DFT results

Within DFT (LDA), orthorhombic TaNbN2 (space group Imm2) is found to have an atomic volume of 11 Å3/atom.
monoclinic NaLiAs2Se4 (space group Cm) (+1% strain applied along the [010] axis) was studied in DFT-PBEsol, where its maximum first-shell As–neighbour separation r_max equals 2.822 Å and its mean lateral strain ε_lat equals -0.243 %.
Within DFT-PBE, orthorhombic WPO5 (space group Pnma) ((001)-plane biaxial strain: +1%) (remark: doubtful) is found to have an electronic density of states near the Fermi level (within about 0.4 eV) of 0.363 states/eV per atom.
Within DFT (LDA), tetragonal ZrCr4N5 (space group I4/mmm) (using the ZrTi4N5 cell parameters) is found to have a net spin moment of 0.8 μ_B/atom.